the study of a defect in HSE06 (with r2SCAN+rVV10's lattice and size correction) run on MgHg2Cd2Se5 (#119), H interstitial finished: HSE06 ΔE_form(H_i, q = +1) at the top of the valence band with the chemical potential taken from H2 gas = 0.41 eV
the study of a defect in HSE06 (with r2SCAN+rVV10's lattice and size correction) run on Hg2ZnSe3 (Cc), interstitial H finished: HSE06 ΔE_form(H_i, q = +1) at the top of the valence band with the chemical potential taken from H2 gas = 0.63 eV
the study of a defect in HSE06 (with r2SCAN's lattice and size correction) run on MgCd3O4 (#215), H interstitial finished: HSE06 ΔE_form(H_i, q = +1) at the top of the valence band with the chemical potential taken from H2 gas = -1.50 eV
the study of a defect in HSE06 (with r2SCAN+rVV10's lattice and size correction) run on CdIn4As4Se (#160), H interstitial finished: HSE06 ΔE_form(H_i, q = +1) at the top of the valence band with the chemical potential taken from H2 gas = 0.88 eV
the study of a defect in HSE06 (with r2SCAN's lattice and size correction) run on Ba6Ge2O (#14), H interstitial finished: HSE06 ΔE_form(H_i, q = +1) at the top of the valence band with the chemical potential taken from H2 gas = -0.42 eV
the study of a defect in HSE06 (with r2SCAN+rVV10's lattice and size correction) run on Hg3SeS2 (Cc), interstitial H finished: HSE06 ΔE_form(H_i, q = +1) at the top of the valence band with the chemical potential taken from H2 gas = 0.25 eV
the study of a defect in HSE06 (with r2SCAN's lattice and size correction) run on stannite Cu2HgSnTe4, H interstitial finished: HSE06 ΔE_form(H_i, q = +1) at the top of the valence band with the chemical potential taken from H2 gas = 1.33 eV
the study of a defect in HSE06 (with r2SCAN's lattice and size correction) run on Ag2CdSnTe4 (#121), H interstitial finished: HSE06 ΔE_form(H_i, q = +1) at the top of the valence band with the chemical potential taken from H2 gas = 1.10 eV
the study of a defect in HSE06 (with r2SCAN+rVV10's lattice and size correction) run on Bi4As2S3 (#164), H interstitial finished: HSE06 ΔE_form(H_i, q = +1) at the top of the valence band with the chemical potential taken from H2 gas = 0.00 eV
the study of a defect in HSE06 (with r2SCAN's lattice and size correction) run on AgCuHgSnTe4 (#82), H interstitial finished: HSE06 ΔE_form(H_i, q = +1) at the top of the valence band with the chemical potential taken from H2 gas = 1.21 eV
the study of a defect in HSE06 (with r2SCAN's lattice and size correction) run on PdGe64 (#166), H interstitial finished: HSE06 ΔE_form(H_i, q = +1) at the top of the valence band with the chemical potential taken from H2 gas = 1.43 eV
the study of a defect in HSE06 (with r2SCAN's lattice and size correction) run on Cd2OTe (#122), H interstitial finished: HSE06 ΔE_form(H_i, q = +1) at the top of the valence band with the chemical potential taken from H2 gas = -0.52 eV